First-principles data

We ran r2SCAN+rVV10 on Mo(CO)6 adsorbed on bare In0.5Ga0.5As(110) (coverage 0.69 per nm², intact) (remark: the alloy is an ordered stand-in) and found that its minimum nonbonded O(ads)···In(surf) distance is 2.79 Å and its largest Mo-C bond length change upon adsorption is -0.021 Å.